At the GGA-PBEsol level, CaF2-type PtGa2 shows a density of states within about 0.2 eV of the Fermi energy of 0.378 states/eV per atom, an avg. Fermi velocity vF of 10.62 10⁵ m/s, an isotropically averaged Drude plasma energy of 8.247 eV and a (ρλ)_avg over directions of 8.103 10⁻¹⁶ Ω m².
According to GGA-PBE, LaAl2Ge2 (P-3m1) (+2% uniaxial strain parallel to [0001]) has a density of states within about 0.2 eV of the Fermi energy of 0.377 states/eV per atom, an elastic strain energy of 2.495 meV atom⁻¹ and a σ_uniaxial (tensile > 0) of 1.573 GPa.
According to TPSS, vanadium arsenide (VAs) (P6_3/mmc) (cell parameters taken from VP) has a density of states within about 0.2 eV of the Fermi energy of 0.524 states/eV per atom and an avg. Fermi velocity vF of 2.707 10⁵ m/s.
According to GGA-PBE, δ′-niobium nitride (biaxially strained by -1% in the (0001) plane) has a density of states within about 0.2 eV of the Fermi energy of 0.194 states/eV per atom, an avg. Fermi velocity vF of 4.451 10⁵ m/s, an elastic strain energy of 5.048 meV atom⁻¹ and a direction-averaged in-plane stress σip (positive for tension) of -7.381 GPa.
At the GGA-PBE level, diamond cubic tin (at 6 GPa) shows a density of states within about 0.2 eV of the Fermi energy of 0.032 states/eV per atom.
At the revTPSS level, Heusler TiNi2Ga shows a density of states within about 0.2 eV of the Fermi energy of 0.817 states/eV per atom and an avg. Fermi velocity vF of 2.799 10⁵ m/s.
According to rev-vdW-DF2, Zr3CN2 (I4/mmm) has a density of states within about 0.2 eV of the Fermi energy of 0.276 states/eV per atom.
At the DFT-LDA level, 1T-palladium ditelluride (-1.5% uniaxial strain parallel to [11-20]) shows a density of states within about 0.2 eV of the Fermi energy of 0.481 states/eV per atom and an avg. Fermi velocity vF of 6.694 10⁵ m/s.
According to GGA-PBE, HfZr3N4 (P-6m2) has a density of states within about 0.2 eV of the Fermi energy of 0.281 states/eV per atom.
According to revTPSS, TiHfCP (P3m1) has a density of states within about 0.2 eV of the Fermi energy of 0.580 states/eV per atom and an avg. Fermi velocity vF of 3.004 10⁵ m/s.
According to DFT-LDA, ruthenium aluminide (RuAl) (P6_3/mmc) has a density of states within about 0.2 eV of the Fermi energy of 0.695 states/eV per atom and an avg. Fermi velocity vF of 4.473 10⁵ m/s.
According to GGA-PBEsol, PtCuAl3 (P3m1) has a density of states within about 0.2 eV of the Fermi energy of 0.201 states/eV per atom, an isotropic shear modulus μ (Hill approximation) of 74.89 GPa, a Young's modulus (Voigt–Reuss–Hill average) of 189.7 GPa, an elastic constant C11 of 220.5 GPa, an elastic constant C12 of 92.64 GPa and an elastic constant C13 of 71.79 GPa.
In experiments on ScRu (Pm-3m), the Young's modulus is 155 GPa (B2). At the GGA-PBEsol level, B2 ScRu (Pm-3m) shows a density of states within about 0.2 eV of the Fermi energy of 0.902 states/eV per atom, an avg. Fermi velocity vF of 5.301 10⁵ m/s, an isotropic shear modulus μ (Hill approximation) of 57.44 GPa, a Young's modulus (Voigt–Reuss–Hill average) of 153.6 GPa, an elastic constant C11 of 257.2 GPa and an elastic constant C12 of 106.9 GPa.
At the GGA-PBEsol level, hcp hafnium (P6_3/mmc) (shear strain of +3% between the [0001] and [11-20] directions) shows a density of states within about 0.2 eV of the Fermi energy of 0.810 states/eV per atom, an avg. Fermi velocity vF of 3.788 10⁵ m/s, an isotropically averaged Drude plasma energy of 4.219 eV, a (ρλ)_avg over directions of 13.44 10⁻¹⁶ Ω m², an elastic strain energy of 3.584 meV atom⁻¹ and a shear component of the stress tensor of 1.654 GPa.
According to DFT-LDA, molybdenum phosphide (MoP) (P-6m2) has a density of states within about 0.2 eV of the Fermi energy of 0.385 states/eV per atom, an avg. Fermi velocity vF of 6.282 10⁵ m/s, an isotropically averaged Drude plasma energy of 5.553 eV, an unscreened plasma energy in the basal plane of 5.257 eV, a Drude plasma frequency for light polarized along c of 6.101 eV and a (ρλ)_avg over directions of 11.03 10⁻¹⁶ Ω m².
At the revTPSS level, MgBNi3 (Pm-3m) shows a density of states within about 0.2 eV of the Fermi energy of 0.747 states/eV per atom.